formula	case	functional	remark	result
amorphous indium gallium zinc oxide with an atomic ratio of In:Ga:Zn = 3:1:1	O atom (bonded to 3 In and 1 Zn; 3.51 Å from the defect) at interstitial H (charge -1; as H on metal; nearest metals Ga at 1.8 Å, In at 1.9 Å, Zn at 3.0 Å, In at 3.4 Å and In at 3.4 Å)	r²SCAN	not checked against measurements; a learned potential made the glass; usually not the lowest form at this charge; without the cell's charged background, about 0.2 eV higher per unit of positive charge; with the core hole its sign may differ	initial-state O 1s binding-energy shift (relative to its element's mean in the defect-free film) 0.61 eV; initial-state O 1s binding-energy shift (relative to the same atom without the defect) 0.04 eV
amorphous Al₂O₃ film on amorphous In₃GaZn₂O₈	O atom (bonded to 3 Al at 1.73 to 2.04 Å; 5.0 Å from the defect's centre; 4.3 Å into the amorphous Al2O3 from the interface) at an O vacancy (charge 0; 0.4 Å into the amorphous Al2O3 from the interface) in a stack	r²SCAN ΔSCF on HSE06 geometries	atoms' shifts narrowly missed their lab check; one small model of the interface	core-level O 1s binding-energy shift (relative to the mean line inside the amorphous Al2O3 without the defect) -0.43 eV
wet-chemical oxidation of the Ge-Ge bond in a GeH₂(GeH₃)-GeH₃ cluster representing germanium by aqueous HO₂⁻	+6 explicit H2O, 1 M etchant, 1-step oxidation	r²SCAN-D4/SMD//B3LYP-D4	this method missed its lab check; ωB97M-V's barriers for Ge and SiGe are far above those from measured etch rates	Gibbs energy barrier at 25 °C (largest rise from the reactants or any minimum reached first) 85.3 kJ/mol; log10 of the Eyring rate per bond in s⁻¹ (25 °C, 1 mol/L of etchant) -2.1
conversion of surface-bound Ir(N,N′-dimethylacetamidinato)(CO)₂ into Ir(CH₃NC(CH₃)NCH₂)(CO)₂* and an adsorbed H atom on a (111) iridium surface with a coadsorbed CN layer of 6.2 per nm²	1.61 nm² cell, Me-amd: N,N'-dimethylacetamidinate	optB88-vdW//rev-vdW-DF2	the same calculation in rev-vdW-DF2 missed its lab check on clean surfaces' barriers; the layer rearranges into a higher form than its reference, and a lower one may exist; the search may have missed a lower arrangement of the layer; the top lies below the separated reactants or products	activation barrier from the adsorbed reactant 0.92 eV; reverse activation barrier from the separately adsorbed products -0.11 eV; energy of the transition state relative to the gas-phase reactant -3.27 eV